At the HISS+SOC level, a nanosheet of ordered W<sub>0.4</sub>Mo<sub>0.6</sub>S<sub>2</sub> in Cm (1-layer) shows a valence band maximum below the vacuum level of 6.30 eV. At the EV93 level, a sheet of In2Ga2S3Se in Cm (1 layer) (remark: doubtful) shows a valence band maximum below the vacuum level of 5.92 eV. At the DFT (r2SCAN) level, the CsLaTe<sub>2</sub>(11-20) surface in R-3m (film thickness 9.4 Å) shows a valence band maximum below the vacuum level of 4.42 eV. At the DFT-PBEsol level, the ordered Mg<sub>0.2</sub>Cd<sub>0.4</sub>Hg<sub>0.4</sub>Te(010) surface in Imm2 (film thickness 9.2 Å) shows a valence band maximum below the vacuum level of 5.19 eV. According to HSEsol, the LiAgMoO<sub>4</sub>(100) surface in I-4 (film thickness 12.6 Å) has a valence band maximum below the vacuum level of 8.12 eV. According to mTASK, the GaBAs<sub>2</sub>(11-20) surface in P3m1 (film thickness 14.6 Å) has a valence band maximum below the vacuum level of 4.35 eV. According to DFT-PBEsol, the ordered In<sub>0.5</sub>GaAl<sub>0.5</sub>Se<sub>3</sub>(001) surface in C2/c (film thickness 9.8 Å) has a valence band maximum below the vacuum level of 5.98 eV. According to GAM, the Rb<sub>2</sub>P<sub>2</sub>MnS<sub>6</sub>(010) surface in P2<sub>1</sub>/c (film thickness 18.3 Å) has a valence band maximum below the vacuum level of 4.49 eV. According to DFT (r2SCAN), the ordered In<sub>0.75</sub>Ga<sub>0.25</sub>P(100) surface in I-42m (film thickness 5.8 Å) has a valence band maximum below the vacuum level of 5.38 eV. At the MS-B86bl level, the ordered Hg<sub>0.5</sub>Zn<sub>0.5</sub>Te(110) surface in I-42d (film thickness 11.1 Å) shows a valence band maximum below the vacuum level of 4.95 eV. According to DFT (r2SCAN), the FrZnI<sub>3</sub>(010) surface in Cmc2<sub>1</sub> (film thickness 14.7 Å) has a valence band maximum below the vacuum level of 6.18 eV. At the HISS+SOC level, the ordered InP<sub>0.25</sub>As<sub>0.25</sub>Sb<sub>0.5</sub>(11-20) surface in P3m1 (film thickness 11.0 Å) shows a valence band maximum below the vacuum level of 5.15 eV. According to r²SCAN+SOC, the Rb<sub>4</sub>PtAs<sub>2</sub>(11-20) surface in R-3m (film thickness 14.5 Å) has a valence band maximum below the vacuum level of 2.19 eV. At the DFT-PBEsol level, a (11-20)-oriented surface of NaHS (sodium hydrosulfide) in R3m (film thickness 15.5 Å) shows a valence band maximum below the vacuum level of 5.44 eV. According to hybrid DFT (HSE06), the ordered Mg<sub>0.25</sub>Zn<sub>0.75</sub>Se<sub>0.75</sub>Te<sub>0.25</sub>(11-20) surface in R3m (film thickness 10.3 Å) has a valence band maximum below the vacuum level of 6.00 eV. At the DFT (r2SCAN) level, the Cs<sub>2</sub>RuO<sub>2</sub>Cl<sub>4</sub>(101) surface in I4/mmm (film thickness 11.6 Å) shows a valence band maximum below the vacuum level of 6.35 eV.